crystal & symmetry & case & method & remark & result \\
\hline
amorphous Ga₂O₃ (a-Ga₂O₃) & - & O atom (bonded to 3 Ga at 1.80 to 1.98 Å), defect-free, melt-quenched sample 3 & HSE06 on r2SCAN geometries & such values missed their lab check; a learned potential made the glass & C_Q(¹⁷O) 4.99 MHz \\
O2 adsorbed on amorphous InGaZnO4 with 6.9 OH per nm² & - & coverage 0.86 per nm², intact & RPBE-D3//r2SCAN+rVV10 & not checked against measurements; one small patch, and a learned potential made the glass; the surface is metastable, as it has a lower form & binding energy to the surface (negative if bound) -0.13 eV \\
H-covered Ge(001)-2×1, with one Ga atom as the first atom's partner in its dimer & - & reaction H* + H* → H2(g) (recombinative desorption) at neighbouring atoms of two dimers in one row (Ge-H and Ge-H), no H on Ga, 2.56 nm² cell & r2SCAN+rVV10 & this method missed its lab check on barriers & energy barrier 1.63 eV; backward barrier from the adsorbed products 0.18 eV \\
Pt substituting for one Si atom in the outermost atomic layer of Si-terminated NbSi₂(101̄2) & - & - & r2SCAN+rVV10 on rescaled rev-vdW-DF2 geometries & the same calculation in rev-vdW-DF2 missed its lab check on pure metals & substitution energy E_sub (Pt on the Si site, elemental solid reference states) 0.92 eV; seg. energy (ref. like site at depth 4.1 Å, negative favors this site) -0.29 eV \\
Si in place of one Ir atom 1.8 Å below the Ir(100) surface & - & - & BEEF-vdW on rescaled rev-vdW-DF2 geometries & the same calculation in rev-vdW-DF2 missed its lab check on pure metals; the real surface reconstructs, unlike this one & substitution energy E_sub (Si on the Ir site, elemental solid reference states) -0.53 eV; seg. energy (ref. like site at depth 3.8 Å, negative favors this site) -0.33 eV \\
t-BaTiO₃(001) (space group P4mm) between Co-terminated CoAl(001) electrodes in short circuit & - & 17 cation layers, TiO₂-terminated, CsCl-type CoAl strained to match the film, abrupt interfaces, single domain, layers numbered from the interface the polarization points away from & r2SCAN+rVV10 & not checked against measurements & DOS at the Fermi level in cation layer 7 0.00015 per eV per cation; DOS at the Fermi level in cation layer 8 2.8e-06 per eV per cation; DOS at the Fermi level in cation layer 9 0.00015 per eV per cation; DOS at the Fermi level in cation layer 10 7.8e-06 per eV per cation; DOS at the Fermi level in cation layer 11 0.00097 per eV per cation; DOS at the Fermi level in cation layer 12 5.8e-05 per eV per cation \\
CaTiO₃-based perovskite alloy with 2 Y on the Ca sublattice and 2 Al on the Ti sublattice per 8 formula units & - & one special quasirandom structure, stress-free, space group P1 & r2SCAN+rVV10 & not checked against measurements & avg. bond distance for Y 2.384 Å; minimum first-shell bond length R_min of Y 2.292 Å; CN_eff(Y) 7.7; maximum Y displacement from the ideal position 0.36 Å; avg. bond distance for Ca 2.454 Å; minimum first-shell bond length R_min of Ca 2.302 Å \\
gaseous WCl3(NH2) & - & name: amidotrichlorotungsten & B2GP-PLYP-D3(BJ)//ωB97X-D3(BJ) & not checked against measurements & vertical ionization energy 7.56 eV; IP_ad 7.22 eV; vertical EA 1.01 eV; EA (adiabatic) 1.85 eV; anion VDE 2.65 eV \\
a-SiO₂ with an OH site density of 4.1 sites/nm² & - & reaction O-H* + Ru(C6H6)(chd) → O-Ru(C6H6)(chd·H)* (Ru(C6H6)(chd) = (benzene)(1,3-cyclohexadiene)ruthenium) at a full inhibitor layer of bis(dimethylamino)dimethylsilane (bound by SiMe2(NMe2)2 + H* → SiC4H12N* + C2H7N; 2.1 per nm²), surface cell area 1.45 nm² & ωB97M-V//r2SCAN+rVV10 & not checked against measurements; one patch of a glass that a learned potential made; the slab has a lower form & transition-state energy relative to the separated reactants 1.35 eV; ETS − EIS, with the adsorbed state as initial state (IS) 2.29 eV; inhibitor-induced shift in transition-state energy (inhibited minus uninhibited surface, each at its best site) 1.67 eV; energy of the adsorbed products relative to the separated reactants 0.40 eV \\
gas-phase electron-impact dissociative ionization ReH + e⁻ → H⁺ + Re + 2e⁻ & - & - & r2SCAN-D4//ωB97X-D3(BJ) & not checked against measurements & thermochemical threshold at 0 K 15.93 eV \\
substrate-free ZrO₂ film with a thickness of 6 cation layers, cut parallel to the (001) plane of the polar Pca21 crystal & - & c-axis polarization, per 27 Å² cell: 1 extra OH⁻ on the positive side, 1 extra H⁺ on the negative side & r2SCAN+rVV10 & not checked against measurements; rough, as the bare film leaves this phase & total-energy change per pair of compensating surface charges, relative to the bare film, with H₂O consumed (negative if favored) -1.579 eV \\
PdAl & P2₁3 & (2 0 1) facet, outer planes as cut: Al/Al/Al/Pd at depths of 0.0/0.4/0.7/0.9 Å & optB88-vdW//rev-vdW-DF2 & not checked against measurements & workfunction 4.53 eV \\
wurtzite ZnO & P6₃mc & defect pair of an O vacancy and Li on the Zn site (V(O)–Li(Zn)), charge +1, atom: Li with 3 O at 1.87 to 1.88 Å, part of the defect & HSE06 ΔSCF on r2SCAN geometries & such values missed their lab check, which had only other elements & Li 1s XPS chemical shift vs. Li on the Zn site (q = -1) 1.32 eV \\
wurtzite GaN & - & defect pair of the H interstitial and Al on the Ga site (Hᵢ–Al(Ga)), charge -1, Cs symmetry, local vibrational mode: the 2nd highest of 6 & DFT-r2SCAN & - & KE(defect H)/KE(mode) 0.96; vibration angle of the defect's H atom with respect to the c-axis 88 ° \\
Si(001)-(2×1):H surface (termination intact outside the sites involved) & - & band of the scissor of BH2 bonded to Ge and Si (one mode per cell) at the reacting site after the step BH3(g) → BH2* + H* (at the two atoms of one dimer (bare Si and bare Ge)), 2.4 nm² surface cell & DFT-PBEsol & the product may have lower forms & ν̃_harm 1016 cm-1 \\
Re & P6₃/mmc & substitutional S solute on the Re site at the (0001) deformation fault (I2) & DFT-r2SCAN & not checked against measurements; the reference site may not be converged; a lower structure may be missing & ΔE_seg (site adjacent to the fault plane, nearest position, negative = segregation favored) 0.310 eV; ΔE_seg (most favorable site near the fault, negative = segregation favored) -0.057 eV \\
clean C54-TiSi₂(001) & - & reaction [C4H9S]* + MoCl5 → Cl* + [C4H9S]MoCl4 at a full inhibitor layer of butanethiol (bound by BuSH → C4H9S* + H*; 5.1 per nm²), surface cell area 1.57 nm² & rev-vdW-DF2//r2SCAN+rVV10 & not checked against measurements; from a constrained structure, not a true saddle; other bonds change too; the slab has a lower form & transition-state energy relative to the separated reactants 0.27 eV \\
interstitial C in a stack of orthorhombic Hf0.5Zr0.5O2 between TiN(111) electrodes with 5.6 more O per nm² & - & at interface 1, 1.4 Å away from the last atomic plane of the electrode, 6.3×10¹³ cm⁻² & LAK & one site in one model; the defect moves or rebonds away from this site & Bader electron transfer from the defect to the electrode -0.71; Bader charge of the C atom -2.12 e \\
SiClCH3 adsorbed on Si-terminated tetragonal MoSi2(112) & - & - & r2SCAN+rVV10//rev-vdW-DF2 & the same calculation in rev-vdW-DF2 missed its lab check & formation energy relative to CH₄(g), SiH₄(g), HCl(g) and H₂(g) -1.42 eV \\
CH₃CHCH₂ on W(110) & - & - & r2SCAN+rVV10//rev-vdW-DF2 & the same calculation in rev-vdW-DF2 missed its lab check & ΔE_ads (negative for stable adsorption) -2.19 eV; E_f (vs. CH₄(g), H₂(g)) 0.98 eV \\
one Sb atom on substrate-free monolayer 1H-WS₂ with a W-centred vacancy complex that includes all six S neighbours, three from each face & - & at its landing site & r2SCAN+rVV10 & - & Bader charge of Sb -0.40 e; Sb magnetic moment (Hirshfeld) 0.02 Bohr magnetons; net spin magnetization 1 Bohr magnetons; nearest-neighbor Sb–W distance 2.96 Å \\
an N vacancy near the interface of Si3N4 on Si(111) & - & 1.2 Å into the amorphous Si3N4 from interface 2, at a site bonded to 3 Si & DFT-HSE06 & one site in one model & total spin magnetization in charge state 0 1 Bohr magnetons; shortest Si-Si distance across the vacancy in charge state 0 2.75 Å; largest local magnetic moment by Hirshfeld analysis, on Si, charge state 0 0.31 Bohr magnetons \\
O vacancy near an interface of the HfO₂/SiO₂/Si(110) stack & - & interface 2: first SiO₂/HfO₂ interface, depth in amorphous HfO₂: 0.9 Å, nearest neighbors of site: 3 Hf & DFT-HSE06 & one site in one model; a lower structure may be missing; this method missed its lab check & spacing of the (q/q−1) and (q+1/q) charge transition levels, U_eff = ε(q/q−1) − ε(q+1/q), at q = +1 -0.29 eV \\
amorphous indium gallium zinc oxide with an atomic ratio of In:Ga:Zn = 2:3:1 & - & metal with a share of the trapped electrons at interstitial H (charge -1; with two electrons trapped on metals) & r2SCAN ΔSCF & not checked against measurements; a learned potential made the glass; most sites may ionize in a larger cell; some sites include a lasting rearrangement of the glass; most sites are probably less stable than at charge +1 & In 3d XPS BE shift variability between sites where the probed atom is In (1 SD, n = 7) 0.28 eV \\